{"formula": "(101)-oriented alpha-cristobalite SiO₂ with 4.9 Q3 Si-OH surface sites per nm²", "case": "band of the symmetric Si-C stretch of CH3 bonded to Si (mixed with the symmetric Si-O stretch of O bonded to two Si; motion of the slab's own bonds; one mode per cell) at the reacting site after the step O-H* + SiMe3(NC4H8) → O-SiMe2(NC4H8)* + CH4, 1.6 nm² surface cell", "xc": "r2SCAN+rVV10", "remark": "such values missed their lab check in r2SCAN+rVV10; the product may have lower forms; less sure, as it couples to atoms that were held", "harmonic wavenumber [cm-1]": 639}